{"compound": "trigonal CuAgCl2", "space_group": "P3m1", "system": "at the lattice parameters of AgCuBr2", "method": "GFN1-xTB (tight binding)", "stiffness matrix element C33 [GPa]": 49.00, "stiffness matrix element C44 [GPa]": 11.11}